Simulation summary

With DFT-r2SCAN, we obtain for tetragonal BiOBr (space group P4/nmm) (temperature: 300, carriers: electrons, doping: 19) an AMSET electron mobility along the second-best axis at 300 K of 39 cm2/V·s, a polar optical phonon (POP) fraction of intrinsic electron scattering at 300 K of 98 %, a polar optical phonon scattering rate of electrons in the pure crystal at 300 K of 138.9 per ps, an electron mobility at n = 10¹⁹ cm⁻³ and 300 K (AMSET) of 56 cm2/V·s, an AMSET n-type conductivity at 300 K for n = 10¹⁹ cm⁻³ of 89 S/cm and a ZT at optimal n-type doping (T = 300 K, assumed κL) of 0.14.